- FrK2Sc(PO4)2 (space group P-3m1): r2SCAN meta-GGA electrons per atom (filled shells, O 2p) 5.1, band centre from the valence band top (filled shells, O 2p) -2.53 eV
- Ho6FeBi2 (space group P-62m): r2SCAN+rVV10 sizes of spin moments without 4f moments (with spin-orbit coupling, Ho) 0.12 μB, sizes of spin moments without 4f moments (with spin-orbit coupling, Fe) 2.57 μB, net spin moment without 4f moments (with spin-orbit coupling) 0.55 μB per formula unit
- CdPtRh2O6 (space group Cmmm): r2SCAN meta-GGA nearest neighbours (Pt–O) 1.96 Å, nearest neighbours (Rh–O) 1.99 Å, nearest neighbours (Cd–O) 2.31 Å
- Ca3Pd2Pt (space group P4/mmm): r2SCAN meta-GGA states at the Fermi level 0.27 per eV per atom
- LaCeBr5 (space group P21/m): r2SCAN+U electrons per atom (filled shells, La 5d) 1.7, electrons per atom (filled shells, La 4f) 0.2, band centre from the valence band top (filled shells, La 4f) -3.26 eV, electrons per atom (filled shells, Ce 5d) 1.7, electrons per atom (filled shells, Ce 4f) 1.2, band centre from the valence band top (filled shells, Ce 4f) -1.41 eV
- elpasolite Rb2NaScF6: r2SCAN shifted to the HSE06 gap refractive index at long wavelengths 1.45, electronic permittivity 2.11, refractive index at 589 nm 1.46, Abbe number 95, onset of direct absorption at 1 per μm 9.46 eV, calculated onset above band gap 0.08 eV
- CsLuMnSe3 (space group Cmcm): r2SCAN+SOC magnetic anisotropy constant 0.14 MJ/m³, magnetic anisotropy energy 0.15 meV per magnetic atom
- EuTa2N4 (space group Cmcm): r2SCAN meta-GGA energy of formation -1.4 eV per atom
- Zr6CoPt2 (space group Amm2): r2SCAN meta-GGA states at the Fermi level per eV per atom of its element (Zr 4d) 0.95, states at the Fermi level per eV per atom of its element (Co 3d) 0.46, states at the Fermi level per eV per atom of its element (Pt 5d) 0.21
- Y2Pd3AuSi4 (space group P-4m2): r2SCAN meta-GGA colour CIELAB (L*) 74, colour CIELAB (a*) 4, colour CIELAB (b*) 8, colour CIELAB (C*) 9
- LaTaN2 (space group Pnma): r2SCAN meta-GGA interband ε2 (3 eV) 7.7, interband ε2 (5 eV) 6.4
- YMg4Ga2 (space group P4_2/mnm): r2SCAN meta-GGA colour CIELAB (L*) 83, colour CIELAB (a*) -1, colour CIELAB (b*) 4, colour CIELAB (C*) 4